Calculated properties

Formula  Space group  System  Method  Remark  Result
quartz (silicon(IV) oxide)  P3221  complex formed by substitutional Sn on the Si site and substitutional Zr on the Si site, charge +1, spin 1/2, about C1 symmetry, nucleus: O with 1 Sn at 2.01 Å and 1 Zr at 2.33 Å, with the most spin  r2SCAN on HSE06 geometries  -  ¹⁷O CQ -13.2 MHz; Voronoi spin population of the atom 0.892 electrons
HfZrO4  Pc  Cr on Hf's site, polar orthorhombic phase, Hf and Zr in alternate (001) planes, charge -2, spin 2, about C1 symmetry, nucleus: O with 2 Zr at 2.06 to 2.18 Å and 1 Hf at 2.11 Å, 2.5 Å from the atom with the most spin  DD-PBE0 on HSE06 geometries  the sign means little, as η is near 1  ¹⁷O CQ 1.47 MHz
rutile TiO2  P42/mnm  Tc on Ti's site, charge -2, spin 3/2, about Cs symmetry, nucleus: O with 3 Ti at 1.87 to 2.03 Å, 4.58 Å from the atom with the most spin  DD-PBE0 on HSE06 geometries  this charge is never the stable one; the sign means little, as η is near 1  ¹⁷O CQ 1.11 MHz
hafnium(IV) oxide  Pca21  complex formed by substitutional Ti on the Hf site and an O vacancy, charge +1, spin 1/2, on the O site with 4 Hf at a mean 2.18 Å, about C1 symmetry, nucleus: O with 2 Hf at 2.05 to 2.09 Å and 1 Ti at 2.14 Å, 2.14 Å from the atom with the most spin  r2SCAN on HSE06 geometries  the electron may be partly the host's own  ¹⁷O CQ 2.51 MHz; Voronoi spin population of the atom 0.028 electrons
α-aluminum(III) oxide  -  complex formed by substitutional N on the O site and the Cu interstitial, charge +3, spin 3/2, about C1 symmetry, nucleus: O with 4 Al at 1.89 to 2.17 Å and 1 Cu at 1.93 Å, 2.75 Å from the atom with the most spin  r2SCAN on HSE06 geometries  the sign means little, as η is near 1  ¹⁷O CQ -3.15 MHz
beta-Ga2O3  C2/m  K on Ga's site, charge +2, spin 2, on the Ga site with 4 O at a mean 1.84 Å, about C1 symmetry, nucleus: O with 2 Ga at 1.97 to 1.99 Å and 1 K at 2.23 Å, with the most spin  r2SCAN on HSE06 geometries  a lower, rearranged state exists; the ground state is unsure  ¹⁷O CQ -12.5 MHz; Voronoi spin population of the atom 0.812 electrons
monoclinic ZrO2  P21/c  Ga on Zr's site next to Nb on Zr's site, charge +1, spin 1/2, about C1 symmetry, nucleus: O with 3 Zr at 2.04 to 2.20 Å, 2.73 Å from the atom with the most spin  HSE  a lower, rearranged state exists; the sign means little, as η is near 1  ¹⁷O CQ 1.25 MHz; asymmetry of the EFG tensor 0.96
hafnium(IV) silicate  I41/amd  complex formed by antisite Si on the Hf sublattice and antisite Si on the Hf sublattice, charge -1, spin 1/2, about C1 symmetry, nucleus: O with 2 Si at 1.60 to 1.63 Å, 2.75 Å from the atom with the most spin  r2SCAN on HSE06 geometries  this charge is never the stable one  ¹⁷O CQ -5.24 MHz; Voronoi spin population of the atom 0.059 electrons
cubic yttrium sesquioxide  Ia-3  substitutional Co on the Y site, charge -2, spin 1, on the Y site with 6 O at a mean 2.28 Å, about C1 symmetry, nucleus: O with 3 Y at 2.16 to 2.23 Å, 2.86 Å from the atom with the most spin  r2SCAN on HSE06 geometries  -  ¹⁷O CQ -0.75 MHz; Voronoi spin population of the atom 0.017 electrons
A-type lanthanum sesquioxide  -  substitutional Sb on the La site, charge +1, spin 1/2, about C3v symmetry, nucleus: O with 4 La at 2.35 to 2.48 Å, 3.99 Å from the atom with the most spin  r2SCAN on HSE06 geometries  this charge is never the stable one  ¹⁷O CQ -0.52 MHz; Voronoi spin population of the atom 0.012 electrons
zirconium(IV) silicate  I41/amd  substitutional Y on the Zr site, charge +1, spin 1, about C1 symmetry, nucleus: O with 1 Si at 1.66 Å and 2 Zr at 2.22 to 2.29 Å, 6.87 Å from the atom with the most spin  HSE  the sign means little, as η is near 1  ¹⁷O CQ 4.20 MHz; asymmetry of the EFG tensor 0.96
antiferrodistortive strontium titanium trioxide  -  substitutional Cr on the Ti site, charge +1, spin 1/2, about C1 symmetry, nucleus: O with 1 Ti at 1.83 Å, 1 Cr at 2.11 Å and 3 Sr at 2.67 to 2.78 Å, 2.11 Å from the atom with the most spin  r2SCAN on HSE06 geometries  some of the distortion may be the host's own  ¹⁷O CQ -1.75 MHz; Voronoi spin population of the atom 0.011 electrons